formula	space group	system	theory	remark	result
Zn7Al	I4/mmm	-	hybrid DFT (HSE06)	-	calculated band gap 0.00 eV
monoclinic Cd8O2SeS5	Pm	-	SevenNet-l3i5+D3(BJ) (machine-learned potential)	-	formation energy -0.74 eV per atom
VFe4Pt5	P4/mmm	-	HISS	-	magnetic moment 1.40 μB per atom
monoclinic Y2Sc3AlN6	Pm	neutral yttrium-on-scandium antisite defect (Y_Sc) (site 1 of 3), cell size N_atoms = 24	HSE03	-	calculated widest gap near the Fermi level 0.905 eV; calculated gap between filled and empty levels 0.905 eV
(110)-oriented cubic VMnCoSi surface	F-43m	4.0 Å slab	vdW-DF	doubtful: it includes the strain energy of another functional's geometry	surface energy 2.06 J/m²
PbSnS2	R3m	Ge substituting for Sn, 1 in 7	hybrid DFT (HSE06)	doubtful: it includes the strain energy of another functional's geometry	substitution energy 0.46 eV
(100)-oriented tetragonal Mg2LaZn4 surface	I4/mmm	6.9 Å slab	r2SCAN+SOC	-	surface energy 1.13 J/m²
orthorhombic ZrPd2Si2	Cmc2_1	neutral zirconium vacancy (V_Zr), cell size N_atoms = 30	optB88-vdW	-	density of states within about 0.4 eV of the Fermi level 0.443 states/eV per atom
hexagonal Cr5BSi3	P6_3/mcm	-	DFT (PBEsol)	-	density of states within about 0.4 eV of the Fermi level 0.992 states/eV per atom; spin polarisation near the Fermi level -1.79 %; largest spin moment on one atom 0.358 μB
(0001)-oriented rhombohedral Nb3C2 surface	R-3c	10.0 Å slab	hybrid DFT (HSE06)	-	calculated band gap 0.00 eV
monoclinic Sr5N2SeS	Cm	-	DFT (r2SCAN)	-	formation energy -1.40 eV per atom
cubic SrCu7O12	Im-3	neutral copper vacancy (V_Cu) (4-fold site), 40-atom supercell, referenced to the pure elements	r2SCAN+D3(BJ)	-	formation energy 5.97 eV
triclinic Ta5Cu4Ge4	P-1	-	DFT (PBEsol)	-	density of states within about 0.4 eV of the Fermi level 0.299 states/eV per atom
trigonal AuSnSb	P3m1	neutral antimony self-interstitial (Sb_i), 27-atom supercell, referenced to the pure elements	DFT (PBEsol)	doubtful	formation energy 0.72 eV
CaBi2SnO6	R3	Sb substituting for Sn, 1 in 4	WC	doubtful: it includes the strain energy of another functional's geometry	substitution energy 2.14 eV
rhombohedral Mg5Ta3N8	R-3m	neutral oxygen interstitial defect (O_i), 32-atom supercell, referenced to the pure elements	r2SCAN+rVV10	-	formation energy 1.11 eV